{"compound": "Ba₃Sb₂P", "space_group": "P6̄2m", "method": "PBEsol", "energy of formation [eV/atom]": -1.01}
{"compound": "ordered Hf₁.₅Ti₀.₅IrAl₈", "space_group": "I4mm", "method": "PBEsol+D3(BJ)-ATM", "energy of formation [eV/atom]": -0.48}
{"compound": "CdPSe2S", "space_group": "C2/m", "system": "sheet, 1 layer", "method": "r2SCAN+D3(BJ)-ATM", "energy of formation [eV/atom]": -0.43}
{"compound": "FeMn₂Hf₃", "space_group": "P4/mmm", "method": "vdW-DF2", "remark": "doubtful: it includes the strain energy of another functional's geometry", "energy of formation [eV/atom]": -0.21}
{"compound": "HfZr2NbN4", "space_group": "P4/mmm", "method": "PET-OMat-S (machine-learned potential)", "energy of formation [eV/atom]": -1.60}
{"compound": "NiPdTl12", "space_group": "I4/mmm", "method": "r²SCAN", "energy of formation [eV/atom]": 0.05}
{"compound": "IrCo₃Fe₂Ti₆", "space_group": "I4mm", "method": "PBEsol", "energy of formation [eV/atom]": -0.51}
{"compound": "IrMoTaTi", "space_group": "F4̄3m", "method": "r2SCAN+SOC", "energy of formation [eV/atom]": -0.66}
{"compound": "LiRbO", "space_group": "Pnma", "method": "PBEsol", "energy of formation [eV/atom]": -1.42}
{"compound": "WTi₄", "space_group": "P2₁/m", "method": "SevenNet-0 (machine-learned potential)", "energy of formation [eV/atom]": -0.12}
{"compound": "Sb4As2Se2S", "space_group": "C2/m", "method": "PBEsol", "energy of formation [eV/atom]": -0.09}
{"compound": "ordered TiSbTe₀.₇₅Se₀.₂₅", "space_group": "C2", "method": "PET-MAD-S 1.6 (machine-learned potential)", "energy of formation [eV/atom]": -0.63}
{"compound": "AgAu₂Nb", "space_group": "P4/mmm", "method": "r²SCAN", "energy of formation [eV/atom]": -0.12}
{"compound": "corundum-type indium oxide", "method": "HSE06", "energy of formation [eV/atom]": -1.61, "experimental value": "formation enthalpy -925.92 kJ/mol (α, 298 K)"}
{"compound": "MnSeF", "space_group": "P3m1", "method": "r2SCAN+rVV10", "energy of formation [eV/atom]": -1.59}
{"compound": "CoPd2Ni5", "space_group": "Immm", "method": "BEEF-vdW", "remark": "doubtful: it includes the strain energy of another functional's geometry", "energy of formation [eV/atom]": 0.08}
{"compound": "ordered PtTe₁.₅Se₀.₅", "space_group": "Pmc2₁", "method": "PBEsol", "energy of formation [eV/atom]": -0.36}
{"compound": "IrMn₅", "space_group": "P6̄2m", "method": "OFR2", "remark": "doubtful: it includes the strain energy of another functional's geometry", "energy of formation [eV/atom]": -0.03}
{"compound": "ScSb₅Se₃Te₆", "space_group": "Cm", "system": "two-dimensional crystal, 1 layer", "method": "rVV10", "energy of formation [eV/atom]": -0.30}
{"compound": "In₂Sr₃P₄", "space_group": "Pnnm", "method": "SevenNet-l3i5 (machine-learned potential)", "energy of formation [eV/atom]": -0.84}
{"compound": "GaTaOBr₂Cl₂", "space_group": "P1", "method": "r2SCAN+rVV10", "remark": "doubtful: it includes the strain energy of another functional's geometry", "energy of formation [eV/atom]": -1.61}
{"compound": "Te₂Se", "space_group": "R3m", "method": "LDA", "energy of formation [eV/atom]": 0.03}
{"compound": "PbZnAsSb", "space_group": "I2₁2₁2₁", "method": "PBEsol", "energy of formation [eV/atom]": 0.07}
{"compound": "W₅Ta₂", "space_group": "C2/m", "method": "PBEsol", "energy of formation [eV/atom]": -0.09}